With r²SCAN, we obtain for cubic HfTiCoRh intermetallic [F-43m] an average Bader volume of Hf of 13.2 Å^3, an average Bader volume of Ti of 10.2 Å^3, an average Bader volume of Co of 16.4 Å^3 and an average Bader volume of Rh of 22.2 Å^3.
With r²SCAN, we obtain for tetragonal MgHfCu2 intermetallic [P4/mmm] a reflectance at a wavelength of 450 nm of 45 %, a reflectance at a wavelength of 550 nm of 49 %, a reflectance at a wavelength of 633 nm of 62 % and a reflectance at a wavelength of 650 nm of 64 %.
Calculations on orthorhombic VFe4Ga intermetallic [Cmmm] with r²SCAN yield a color coordinate L* of 79, an a* value of 1, a CIELAB b* of 0.00 and a CIE 1976 a,b chroma of 1.
With r²SCAN, we obtain for orthorhombic CaAu2In4 intermetallic [Cmmm] an avg. Bader charge (Ca) of 1.50 e, an avg. Bader charge (Au) of -1.04 e and an avg. Bader charge (In) of 0.14 e.
With r²SCAN, we obtain for hexagonal rhodium bismuth antimonide Rh2BiSb [P-6m2] a reflectance trough wavelength of 390 nm and a minimum reflectance of the dip of 36 %.
With r²SCAN, we obtain for tetragonal LaPtAuIn2 intermetallic [P4/nmm] a reflectance trough wavelength of 410 nm and a minimum reflectance of the dip of 38 %.
Calculations on Mn3Sn2 [R-3m] with r²SCAN yield a modulus of the Mn atomic spin moment with SO coupling of 3.63 μB.
With r²SCAN, we obtain for orthorhombic La2In3 intermetallic [Fdd2] a worst-axis ρ0λ of 49.1 ×10⁻¹⁶ Ω m².
With r²SCAN, we obtain for orthorhombic lanthanum aluminum silicide La2AlSi [Amm2] an electronic DOS at the Fermi energy of 0.44 per eV per atom.
With r²SCAN, we obtain for Li2AcPO [Cmcm] an electron occupation of the 2p subshell per oxygen atom of 4.9 and an occupied O 2p band center relative to the valence band maximum of -3.93 eV.
With r²SCAN+rVV10, we obtain for tetragonal radium lead selenide Ra4PbSe5 [I4] an avg. Bader charge (Ra) of 1.47 e, an avg. Bader charge (Pb) of 0.91 e and an avg. Bader charge (Se) of -1.36 e.
With r²SCAN shifted to the HSE06 gap, we obtain for cubic francium palladium fluoride FrPdF3 [Pm-3m] a refractive index in the long-wavelength limit of 1.93, a clamped-ion dielectric permittivity ε(∞) of 3.71, a refractive index at 589 nm of 2.02, an Abbe's number of 12, a direct absorption onset at α = 1 μm⁻¹ of 4.04 eV and a calculated excess of the optical onset over the energy gap of 0.41 eV.